Q: What does HSE06 give for the P_Si–As_Si pair in alpha-quartz silicon dioxide (charge -1, spin 1/2, about C1 symmetry, nucleus: O with 2 Si at 1.61 to 1.64 Å, 3.19 Å from the atom with the most spin) (remark: this charge is never the stable one)?
A: The principal ¹⁷O hyperfine value (smallest in size) is -6.00 MHz, the principal ¹⁷O hyperfine value (middle in size) is -6.06 MHz, the principal ¹⁷O hyperfine value (largest in size) is -16.6 MHz and the core-polarization part of the isotropic ¹⁷O hyperfine coupling is 2.54 MHz.

Q: What does HSE06 give for N_O in alpha-aluminum oxide [#167] (charge +2, spin 1/2, about C1 symmetry, nucleus: O with 4 Al at 1.85 to 2.01 Å, 2.41 Å from the atom with the most spin)?
A: The principal ¹⁷O hyperfine value (smallest in size) is -0.82 MHz, the principal ¹⁷O hyperfine value (middle in size) is -0.89 MHz, the principal ¹⁷O hyperfine value (largest in size) is -44.0 MHz and the core-polarization part of the isotropic ¹⁷O hyperfine coupling is 11.6 MHz.

Task: estimate the HSE06 result for Si_Zr in baddeleyite (zirconium dioxide) (charge +1, spin 1/2, about C1 symmetry, nucleus: O with 3 Zr at 2.08 to 2.17 Å, 2.71 Å from the atom with the most spin).
Answer: principal ¹⁷O hyperfine value (smallest in size) -0.59 MHz, principal ¹⁷O hyperfine value (middle in size) -0.96 MHz, principal ¹⁷O hyperfine value (largest in size) -15.0 MHz and core-polarization part of the isotropic ¹⁷O hyperfine coupling 3.81 MHz

Task: estimate the HSE06 result for the v_O–v_O pair in hexagonal lanthana (charge -3, spin 3/2, on the O site with 4 La at a mean 2.39 Å and the O site with 4 La at a mean 2.39 Å, about C2h symmetry, nucleus: O with 4 La at 2.34 to 2.44 Å, 4.65 Å from the atom with the most spin, mean of 4 alike) (remark: the ground state is unsure).
Answer: principal ¹⁷O hyperfine value (smallest in size) 0.18 MHz, principal ¹⁷O hyperfine value (middle in size) -0.30 MHz, principal ¹⁷O hyperfine value (largest in size) -1.44 MHz and core-polarization part of the isotropic ¹⁷O hyperfine coupling 0.27 MHz

Q: What does HSE06 give for the v_Zn–N_O pair in zincite (zinc(II) oxide) (charge +1, spin 1, about C1 symmetry, nucleus: O with 1 N at 1.24 Å, part of the defect, 1.24 Å from the atom with the most spin)?
A: The principal ¹⁷O hyperfine value (smallest in size) is 42.6 MHz, the principal ¹⁷O hyperfine value (middle in size) is -74.7 MHz, the principal ¹⁷O hyperfine value (largest in size) is -78.5 MHz and the core-polarization part of the isotropic ¹⁷O hyperfine coupling is 65.3 MHz.

Task: estimate the HSE06 result for the v_O–v_O pair in ferroelectric orthorhombic hafnia (charge +1, spin 1/2, on the O site with 3 Hf at a mean 2.10 Å and the O site with 4 Hf at a mean 2.18 Å, about C1 symmetry, nucleus: O with 3 Hf at 2.05 to 2.16 Å, 2.11 Å from the atom with the most spin) (remark: the electron may be partly the host's own).
Answer: principal ¹⁷O hyperfine value (smallest in size) -7.77 MHz, principal ¹⁷O hyperfine value (middle in size) -8.01 MHz, principal ¹⁷O hyperfine value (largest in size) -16.9 MHz and core-polarization part of the isotropic ¹⁷O hyperfine coupling 2.19 MHz

Task: estimate the HSE06 result for the Zn_Ga–Zn_Ga pair in InGaZnO4 (IGZO) [#10] (Ga and Zn ordered in rows, charge -1, spin 1/2, about Cs symmetry, nucleus: O with 1 Ga at 1.88 Å and 2 Zn at 1.94 to 1.97 Å, 2.81 Å from the atom with the most spin, mean of 2 alike).
Answer: principal ¹⁷O hyperfine value (smallest in size) 1.37 MHz, principal ¹⁷O hyperfine value (middle in size) 1.39 MHz, principal ¹⁷O hyperfine value (largest in size) -17.8 MHz and core-polarization part of the isotropic ¹⁷O hyperfine coupling 5.20 MHz

Task: estimate the HSE06 result for H_i in alpha-quartz germania (charge 0, spin 1/2, about C1 symmetry, nucleus: O with 2 Ge at 1.74 to 1.76 Å, 3.17 Å from the atom with the most spin) (remark: this charge is never the stable one).
Answer: principal ¹⁷O hyperfine value (smallest in size) -19.3 MHz, principal ¹⁷O hyperfine value (middle in size) -19.6 MHz, principal ¹⁷O hyperfine value (largest in size) -22.5 MHz and core-polarization part of the isotropic ¹⁷O hyperfine coupling 0.04 MHz

Task: estimate the HSE06 result for the O_i–O_i pair in HfZrO4 (HZO) [#7] (polar orthorhombic phase, Hf and Zr in alternate (001) planes, charge +1, spin 1/2, about C1 symmetry, nucleus: O with 2 Hf at 2.04 to 2.15 Å and 1 Zr at 2.19 Å, 2.44 Å from the atom with the most spin) (remark: this charge is never the stable one).
Answer: principal ¹⁷O hyperfine value (smallest in size) 2.21 MHz, principal ¹⁷O hyperfine value (middle in size) 2.57 MHz, principal ¹⁷O hyperfine value (largest in size) -25.0 MHz and core-polarization part of the isotropic ¹⁷O hyperfine coupling 7.50 MHz